{"formula": "BaEuAl4O8", "sg": "P-31m", "xc": "r2SCAN", "energy above the hull (EAH) [meV per atom]": 17, "cohesive energy Ec [eV/atom]": 6.25, "mass density [g/cm^3]": 4.59}
{"formula": "FePtSnO6", "sg": "P4_2nm", "xc": "r2SCAN+U", "density of states at the Fermi level [per eV per atom]": 0.24}
{"formula": "Ti8PdSn2", "sg": "C2/m", "xc": "r2SCAN", "volume scaling exponent of the magnetic moment": 2.12, "bulk modulus under hydrostatic loading [GPa]": 115}
{"formula": "Sc3AlO", "sg": "Cmcm", "xc": "r2SCAN", "electric field gradient Vzz at Al [×10²¹ V/m²]": 3.33, "asymmetry parameter η of the Al EFG tensor": 0.36, "magnitude of CQ(Al) [MHz]": 11.8, "highest Al NQR frequency [MHz]": 3.46, "electric field gradient Vzz at O [×10²¹ V/m²]": 0.88, "asymmetry parameter η of the O EFG tensor": 0.49}
{"formula": "Zr6NbZn", "sg": "Fmmm", "xc": "r2SCAN", "mean Bader effective charge QB of Zr [e]": 0.35, "mean Bader effective charge QB of Nb [e]": -1.02, "mean Bader effective charge QB of Zn [e]": -1.10}
{"formula": "BaZnGa6", "sg": "P4/mmm", "xc": "r2SCAN", "remark": "metallic, and in good metals electrons carry most of the heat", "Wiedemann–Franz electronic thermal conductivity at 300 K [W/m-K]": 37, "ratio of bulk modulus to shear modulus": 1.76, "vl [km/s]": 4.04, "speed of sound (transverse waves) [km/s]": 2.29, "mean sound velocity vm [km/s]": 2.55, "characteristic Debye temperature Θ [K]": 277, "lower limit of lattice thermal conductivity [W/m-K]": 0.64}
{"formula": "magnesium orthotitanate", "sg": "Pbam", "xc": "r2SCAN", "energy above the hull (EAH) [meV per atom]": 67, "cohesive energy Ec [eV/atom]": 5.88, "mass density [g/cm^3]": 3.74, "measured": "Mg2TiO4 (Fd-3m): density = 3.52 g/cm³ (293 K)"}
{"formula": "C7H16NPSi", "sg": "P2_1/m", "xc": "r2SCAN+rVV10", "B0 [GPa]": 8}